{"formula": "low-density a-InGaZnO4 (ρ = 5.53 g/cm³)", "case": "O atom (bonded to 1 In and 2 Ga; 2.84 Å from the defect) at an O vacancy with one H 2.6 Å away (charge -1; as H on metal; the missing O was bonded to 2 In and 1 Zn; the metals nearest to the vacant site are In at 1.5 Å, In at 1.9 Å, Zn at 3.3 Å, Zn at 3.4 Å and Zn at 3.5 Å)", "xc": "r²SCAN", "remark": "not checked against measurements; a learned potential made the glass; the structure isn't a minimum in HSE06; metals trap two of the electrons, and in HSE06 such forms are almost never as stable as charge +1; without the cell's charged background, about 0.2 eV higher per unit of positive charge; with the core hole its sign may differ", "initial-state O 1s binding-energy shift (relative to its element's mean in the defect-free film) [eV]": -0.10, "initial-state O 1s binding-energy shift (relative to the same atom without the defect) [eV]": -0.02}
{"formula": "a-In–Ga–Zn–O with cation ratio In:Ga:Zn = 2:1:1", "case": "O atom (bonded to 3 In and 1 Zn; 3.90 Å from the defect) at an O vacancy (charge 0; the missing O was bonded to 2 In, 1 Ga and 1 Zn; nearest metals Ga at 2.2 Å, Zn at 2.2 Å, In at 2.3 Å, In at 2.6 Å and In at 3.0 Å)", "xc": "r²SCAN", "remark": "not checked against measurements; a learned potential made the glass; includes a lasting rearrangement of the glass; with the core hole its sign may differ", "initial-state O 1s binding-energy shift (relative to its element's mean in the defect-free film) [eV]": -0.17, "initial-state O 1s binding-energy shift (relative to the same atom without the defect) [eV]": -0.68}